When SiGe7 (Amm2) is calculated with Tersoff (force field), the lowest optical phonon at the zone centre (negative if imaginary) is 109.8 cm⁻¹.
We ran PBEsol on La2Ru6InSi3 (Pmm2) (+3% uniaxial strain along [001]) (remark: doubtful) and found that its energy relative to the unstrained cell is 3.665 meV/atom.